Computed values

Task: estimate the r2SCAN molecular dynamics result for a recoiling S atom in MoS2 (2H polytype, bonded to 3 Mo, 150-atom cell at 0 K, at r2SCAN+rVV10's lattice, kicked along [-0.11 -0.89 1 -0.55], 104° from pointing at a bonded neighbour, on a line that passes 1.1 Å from the S atom 4.7 Å ahead, one trajectory after a recoil of 14.3 eV).
Answer: PKA displacement magnitude Δr(t = 443.9 fs) 5.08 angstrom

Task: estimate the r2SCAN molecular dynamics result for a recoiling Ga atom in gallium antimonide (GaSb) (space group F-43m, No. 216) (4-fold coordinated by Sb, 144 atoms in the cell, 0 K, knock-on direction ≈3° from [100] and 53° from an outward bond vector, Sb atom 4.7 Å ahead and 2.0 Å off that line, one run with recoil energy 13.1 eV).
Answer: PKA displacement magnitude Δr(t = 59.17 fs) 2.97 angstrom, PKA displacement magnitude Δr(t = 89.15 fs) 4.06 angstrom, PKA displacement magnitude Δr(t = 132.81 fs) 4.46 angstrom, PKA displacement magnitude Δr(t = 198.34 fs) 4.49 angstrom, PKA displacement magnitude Δr(t = 295.84 fs) 4.97 angstrom and PKA displacement magnitude Δr(t = 438.34 fs) 5.19 angstrom

Q: What does r2SCAN molecular dynamics give for a recoiling P atom in gallium phosphide (GaP) (space group F-43m, No. 216) (4-fold coordinated by Ga, 144 atoms in the cell, 0 K, knock-on direction ≈3° from [100] and 52° from an outward bond vector, Ga atom 4.2 Å ahead and 1.8 Å off that line, one run with recoil energy 13.1 eV)?
A: The PKA displacement magnitude Δr(t = 40.29 fs) is 2.54 angstrom, the PKA displacement magnitude Δr(t = 57.7 fs) is 3.06 angstrom, the PKA displacement magnitude Δr(t = 89.01 fs) is 3.48 angstrom, the PKA displacement magnitude Δr(t = 130.75 fs) is 3.87 angstrom, the PKA displacement magnitude Δr(t = 193.36 fs) is 4.51 angstrom and the PKA displacement magnitude Δr(t = 292.49 fs) is 4.61 angstrom.

Q: What does r2SCAN molecular dynamics give for a recoiling Te atom in Sb2Te3 (tetradymite structure, bonded to 6 Sb, 140-atom cell at 0 K, at r2SCAN+rVV10's lattice, kicked about 3° off the line of one of its bonds, towards that neighbour, 3° from pointing at a bonded neighbour, 132° from the c axis, on a line that passes 0.2 Å from the Sb atom 3.2 Å ahead, one trajectory after a recoil of 9.09 eV)?
A: The PKA displacement magnitude Δr(t = 881.56 fs) is 0.24 angstrom.

Task: estimate the r2SCAN molecular dynamics result for a recoiling F atom in aluminum fluoride (AlF3) (α-AlF3, recoil atom with 2 Al neighbours, 176 atoms, 0 K, launched along [-0.74 -0.26 1 0.58] at 97° to the nearest bonded neighbour, passing 0.1 Å from the F atom 2.9 Å along the track, one 24.8 eV trajectory).
Answer: PKA displacement magnitude Δr(t = 2.84 fs) 0.45 angstrom, PKA displacement magnitude Δr(t = 4.26 fs) 0.67 angstrom, PKA displacement magnitude Δr(t = 6.41 fs) 0.99 angstrom, PKA displacement magnitude Δr(t = 9.4 fs) 1.41 angstrom, PKA displacement magnitude Δr(t = 13.64 fs) 1.84 angstrom and PKA displacement magnitude Δr(t = 20.66 fs) 2.00 angstrom

Task: estimate the r2SCAN molecular dynamics result for a recoiling N atom in boron nitride (BN) (space group F-43m, No. 216) (56.3 eV PKA bonded to 4 B, 184-atom supercell, 0 K, recoil along [0.32 -0.48 1], 26° from the direction to a bonded neighbor, impact parameter 0.6 Å relative to the N atom 4.4 Å ahead, single trajectory).
Answer: PKA displacement magnitude Δr(t = 25.66 fs) 3.16 angstrom, PKA displacement magnitude Δr(t = 39.68 fs) 3.43 angstrom, PKA displacement magnitude Δr(t = 58.62 fs) 3.12 angstrom, PKA displacement magnitude Δr(t = 87.2 fs) 2.70 angstrom and PKA displacement magnitude Δr(t = 130.89 fs) 3.14 angstrom

Task: estimate the r2SCAN molecular dynamics result for a recoiling As atom in AlAs (space group F-43m) (bonded to 4 Al, 144-atom cell at 0 K, kicked about 3° off [111], 68° from pointing at a bonded neighbour, on a line that passes 2.1 Å from the Al atom 4.2 Å ahead, one trajectory after a recoil of 14.3 eV).
Answer: PKA displacement magnitude Δr(t = 6.73 fs) 0.41 angstrom, PKA displacement magnitude Δr(t = 8.63 fs) 0.52 angstrom, PKA displacement magnitude Δr(t = 12.48 fs) 0.74 angstrom, PKA displacement magnitude Δr(t = 18.46 fs) 1.08 angstrom, PKA displacement magnitude Δr(t = 26.83 fs) 1.52 angstrom and PKA displacement magnitude Δr(t = 41.07 fs) 2.19 angstrom

Q: What does r2SCAN molecular dynamics give for a recoiling W atom in tungsten diselenide (WSe2) (2H polytype, 6-fold Se-coordinated, 150-atom supercell at 0 K, r2SCAN+rVV10 lattice constants, recoil along [1 -0.71 -0.29 -0.73], 24° from the nearest bond direction, impact parameter 1.0 Å to the Se atom 2.3 Å ahead, single trajectory at a 27.1 eV recoil)?
A: The PKA displacement magnitude Δr(t = 9.45 fs) is 0.49 angstrom, the PKA displacement magnitude Δr(t = 14.04 fs) is 0.71 angstrom, the PKA displacement magnitude Δr(t = 19.18 fs) is 0.93 angstrom, the PKA displacement magnitude Δr(t = 27.89 fs) is 1.22 angstrom, the PKA displacement magnitude Δr(t = 43.15 fs) is 1.60 angstrom and the PKA displacement magnitude Δr(t = 63.25 fs) is 2.07 angstrom.

Task: estimate the r2SCAN molecular dynamics result for a recoiling Al atom in aluminum antimonide (AlSb) (space group F-43m, No. 216) (primary knock-on atom with 4 bonds to Sb, given 11.9 eV of kinetic energy roughly 3° from [110], 38° from head-on with a bonded neighbor, aimed 0.2 Å wide of the Al atom 4.4 Å ahead, one 144-atom simulation at 0 K).
Answer: PKA displacement magnitude Δr(t = 3.67 fs) 0.34 angstrom, PKA displacement magnitude Δr(t = 4.92 fs) 0.45 angstrom, PKA displacement magnitude Δr(t = 7.47 fs) 0.67 angstrom, PKA displacement magnitude Δr(t = 11.6 fs) 1.00 angstrom, PKA displacement magnitude Δr(t = 16.24 fs) 1.32 angstrom and PKA displacement magnitude Δr(t = 24.18 fs) 1.81 angstrom